When LaRu2Si [Pnma] is calculated with r²SCAN+rVV10, the theoretical band gap is 0.00 eV.

We ran r²SCAN on LiPdH2 [I41/amd] and found that its volume is 8.2 Å³/atom.

When ThFeB4 [Pbam] (elements: metals) is calculated with r²SCAN (remark: another defect is cheaper), the energy of the cheapest swap of two unlike atoms is 4.17 eV.

When an interstitial ruthenium atom (Ru_i) in SrCa2O3 [I4/mmm] is calculated with r²SCAN, against HSE06's band edges, the defect's donor level, below the conduction-band bottom is 2.04 eV, the defect's acceptor level, above the valence-band top is 3.96 eV and the defect's deepest level, from the nearer band edge is 2.27 eV.

We ran r²SCAN+rVV10 on Cs2NaTaTe4 [C2/c] and found that its net magnetic moment is 0.00 μB/atom.

When Y3O3(OH)Se [C2] is calculated with G0W0@r²SCAN (with r²SCAN's spin-orbit coupling added), the theoretical least direct gap by G0W0 with spin-orbit coupling is 3.83 eV and the theoretical excess of the least direct gap over the band gap by G0W0 with spin-orbit coupling is 0.00 eV.

When the (010) surface of HfTi3N4 [Cmmm] (slab: large) is calculated with r²SCAN, the adsorption energy of H by r2SCAN is -0.34 eV.

We ran r²SCAN+U on Ba2SrFe2TiO8 [P4/mmm] and found that its formation energy is -2.75 eV/atom.

When TiSn3Ge4O12 [P-1] is calculated with r²SCAN, the bulk modulus is 36 GPa.

We ran RPBE on the (001) surface of Ni6SnSb [Pmmn] and found that its adsorption energy of whole H2 in RPBE is -0.11 eV.

We ran r²SCAN+rVV10 on interstitial Cu in defect chalcopyrite CdIn2Te4 [I-4] (remark: sensitive to the k-mesh, may include the filling of a band) and found that its binding energy of one added Cu atom is -1.07 eV.

We ran band alignment in G0W0 (on r²SCAN's bands) on the (110) surface of Li8Zn4GaGe2VS16 [P-42m] (remark: a learned potential puts a cut that couldn't be used 0.12 J/m² lower) and found that its ionisation energy by G0W0 at the most stable face is 7.18 eV and its electron affinity by G0W0 is 3.87 eV.

We ran r²SCAN on the (0001) surface of Pd2AlGe2 [P-3m1] and found that its surface energy is 0.22 J/m2.

When Mg4W3TeO16 (100) [P2] is calculated with r²SCAN, the surface energy is 2.91 J/m2.

When Sc6Pd16Ge7 [Fm-3m] is calculated with r²SCAN, the shear modulus is 54 GPa and the Young's modulus is 143 GPa.

We ran r²SCAN on CuBe2 (331) [Fd-3m] and found that its work function is 4.44 eV.

We ran r²SCAN on Dy2Ru2BeSi3 [Amm2] and found that its density is 7.58 g/cm³ and its states at Fermi level is 0.598 per eV per atom.

We ran r²SCAN+rVV10 on Be3ReO3N2H [Pm] and found that its formation energy is -1.90 eV/atom.

We ran r²SCAN on Sr2CoTaO6 (110) [Fm-3m] (no spin) and found that its surface energy is 1.75 J/m2.

We ran r²SCAN+rVV10 on NaY2Rh2O7 [Cmc21] and found that its largest atomic moment is 0.26 μB, its magnetisation is 0.00 T and its lead of parallel spins over the best other order is -12 meV per magnetic atom.

When Sr2CaCrO6 [P21/c] is calculated with r²SCAN+U, the density is 4.65 g/cm³.

When HfSn2O6 (110) [P42/mnm] is calculated with r²SCAN (remark: on (110), C next to Hf, H to Hf and O), the barrier to splitting gaseous CH4 in r2SCAN is 0.45 eV, the barrier to splitting adsorbed CH4 in r2SCAN is 0.80 eV and the transition-state energy for splitting CH4 in r2SCAN is 0.45 eV.

We ran r²SCAN on GdYGa18B4N24 [P1] and found that its volume is 10.8 Å³/atom.

When Zn23Be2S24 [P1] is calculated with r²SCAN, the electronic permittivity by r2SCAN is 5.67.